DFT results

When Cu4Hg2SiGeS8 (No. 6) (under uniaxial strain of +0.5% in the [100] direction) is calculated with r2SCAN, the strain energy E_s is 0.183 meV/atom and the σ (uniaxial, tension positive) is 0.603 GPa. When Ga3Al2BAs6 (No. 156) (+0.8% isotropic strain within the (0001) plane) is calculated with GFN1-xTB (tight binding), the strain energy E_s is 1.197 meV/atom and the avg. in-plane stress (+ = tension) is 1.099 GPa.